DFT-r2SCAN gives Ti2NbC2N(110) surface in I4mm (slab thickness = 13.0 Å) a mean nearest-neighbor separation of 2.098 Å, a film thickness (nucleus to nucleus) of 11.10 Å and a minimum interatomic distance of 2.002 Å. DFT-r2SCAN gives TaRh(101) surface in P4/mmm (slab thickness = 13.7 Å) a mean nearest-neighbor separation of 2.664 Å, a film thickness (nucleus to nucleus) of 11.57 Å and a minimum interatomic distance of 2.627 Å. DFT-r2SCAN gives Ba5Mg(110) surface in P4/mmm (slab thickness = 12.3 Å) a mean nearest-neighbor separation of 4.052 Å, a film thickness (nucleus to nucleus) of 9.620 Å and a minimum interatomic distance of 3.619 Å. DFT-HSE06 gives the (100) surface of ZnSiO3 in Pnma (9.8 Å film) a mean nearest-neighbor separation of 1.785 Å, a film thickness (nucleus to nucleus) of 9.324 Å and a minimum interatomic distance of 1.662 Å. DFT-r2SCAN gives Ti2Nb3N5(001) surface in C2/m (slab thickness = 9.7 Å) a mean nearest-neighbor separation of 2.046 Å, a film thickness (nucleus to nucleus) of 8.732 Å and a minimum interatomic distance of 1.907 Å. DFT-PBEsol gives a (101) film of Nb5Ga3 (about 11 Å thick, with Ta for the outermost Nb) a mean nearest-neighbor separation of 2.640 Å, a vertical height h between the lowest and highest atoms of 9.621 Å and a dNN between a substituted site and the rest of the film of 2.636 Å. DFT-PBEsol gives CoSnF6(10-10) surface in R-3 (slab thickness = 6.0 Å) a mean nearest-neighbor separation of 1.948 Å, a film thickness (nucleus to nucleus) of 6.944 Å and a minimum interatomic distance of 1.858 Å. DFT-PBEsol gives WRhNi6(100) surface in I4/mmm (slab thickness = 5.5 Å) a mean nearest-neighbor separation of 2.416 Å, a film thickness (nucleus to nucleus) of 3.693 Å and a minimum interatomic distance of 2.367 Å. DFT-PBEsol gives TbHg(110) surface in Pm-3m (slab thickness = 10.4 Å) a mean nearest-neighbor separation of 3.124 Å, a film thickness (nucleus to nucleus) of 7.807 Å and a minimum interatomic distance of 3.112 Å. DFT-PBEsol gives a (100) film of AgIn (about 13 Å thick (on the ordered crystal's own axes), with Sn for the outermost In) a mean nearest-neighbor separation of 2.789 Å, a vertical height h between the lowest and highest atoms of 11.15 Å and a dNN between a substituted site and the rest of the film of 2.802 Å. DFT-r2SCAN predicts that the (311) surface of IrSn2 in Fm-3m (5.7 Å film) has a mean nearest-neighbor separation of 2.660 Å, a film thickness (nucleus to nucleus) of 4.578 Å and a minimum interatomic distance of 2.598 Å. DFT-r2SCAN gives SrPd2ZnAl(100) surface in I-4m2 (slab thickness = 8.3 Å) a mean nearest-neighbor separation of 2.629 Å, a film thickness (nucleus to nucleus) of 6.307 Å and a minimum interatomic distance of 2.453 Å.